N-on-O substitutional defect near the amorphous Al2O3/amorphous In3GaZn2O8 heterointerface, 6.9 Å into the amorphous In3GaZn2O8 from interface 1, at a site bonded to 1 Ga + 1 In + 2 Zn by HSE (remark: one site in one model; a metastable level; the glass itself may hold the carrier; includes a wider rearrangement of the stack; not converged with the cell's size; this method missed its lab check) → (+2/+1) charge transition level above the VBM of amorphous Al2O3 1.82 eV, depth of the (+2/+1) defect level below the conduction band edge of amorphous Al2O3 3.62 eV, (+1/0) charge transition level above the VBM of amorphous In3GaZn2O8 2.16 eV, depth of the (+1/0) defect level below the conduction band edge of amorphous In3GaZn2O8 0.10 eV, (+1/0) charge transition level above the VBM of amorphous Al2O3 2.04 eV, depth of the (+1/0) defect level below the conduction band edge of amorphous Al2O3 3.40 eV
amorphous indium gallium zinc oxide with an atomic ratio of In:Ga:Zn = 1:2:1, O atom (bonded to 2 Ga and 1 Zn; 3.68 Å from the defect) at interstitial H (charge +1; as a hydroxyl; nearest metals Ga at 2.5 Å, Ga at 2.5 Å, Zn at 2.9 Å, In at 3.0 Å and In at 4.0 Å) by HSE06 on r²SCAN geometries (remark: such values missed their lab check; a learned potential made the glass; includes a lasting rearrangement of the glass) → ¹⁷O quadrupole coupling constant (C_Q) 5.38 MHz
HfZrO4 in Pc, Ag atom occupying a Hf lattice site, polar orthorhombic phase, Hf and Zr in alternate (001) planes, charge 0, spin 1/2, about C1 symmetry, nucleus: Zr with 7 O at 2.02 to 2.27 Å, 2.1 Å from the atom with the most spin by HSE (remark: hardly checked against measurements for such a metal; the isotropic part is numerically unsure by about 3 MHz; the isotropic part lacks core polarization) → isotropic hyperfine parameter a for zirconium-91 13.3 MHz
reaction Ni(Me-amd)2* + H* → Ni(Me-amd)* + HMe-amd* on Al/Ni-terminated NiAl(110) precovered with 11.0 H per nm², 1.64 nm² cell, HMe-amd: N,N'-dimethylacetamidine, Me-amd: N,N'-dimethylacetamidinate by optB88-vdW//rev-vdW-DF2 (remark: the same calculation in rev-vdW-DF2 missed its lab check on clean surfaces' barriers; the barrier may be far too high, as the path may not begin at the reactant's lowest pose; the surface itself rearranges; the layer rearranges into a higher form than its reference, and a lower one may exist; the path's real top is probably higher; the barrier may be too low, as DFT didn't follow the whole path; a lower path may have been missed; only an estimate, as no saddle converged) → activation barrier with respect to the separately adsorbed reactants 2.38 eV
θ-Al2O3, N atom occupying an O lattice site next to a Mg atom occupying an Al lattice site, charge +1, spin 1/2, on the O site with 3 Al at a mean 1.83 Å and the Al site with 6 O at a mean 1.93 Å, about C1 symmetry, nucleus: O with 3 Al at 1.73 to 1.87 Å, 2.71 Å from the atom with the most spin by DD-PBE0 on HSE06 geometries → isotropic part of the ¹⁷O hyperfine tensor -7.23 MHz, axial component of the ¹⁷O hyperfine tensor, (A∥ − A_iso)/2 -3.91 MHz, ¹⁷O quadrupole coupling constant 3.80 MHz, Voronoi spin population of the atom 0.020 electrons
HI on Rh(111) in the presence of preadsorbed acac (1.9 ligands/nm²), 1.57 nm² cell, acac: acetylacetonate by rev-vdW-DF2 → net Bader charge of the adsorbate 0.14 e, ΔWF on adsorption -0.16 eV, ω_max of the adsorbate (harmonic) 1914 cm⁻¹
gaseous TiPh(OMe)3, name: trimethoxo(phenyl)titanium by ωB97M-V without VV10//ωB97X-D3(BJ) (remark: not checked against measurements) → mean electronic polarisability at zero frequency 24.6 Å^3
rhombohedral LaAlO3, H interstitial defect next to a F atom occupying an O lattice site, charge 0, C1 symmetry, local vibrational mode: the 3rd highest of 3 by r²SCAN (remark: less sure, as it changed much in a smaller cell) → change in harmonic wavenumber upon deuteration at the defect's H site -346.7 cm⁻¹, harmonic H/D frequency ratio with the defect's H replaced by D 1.370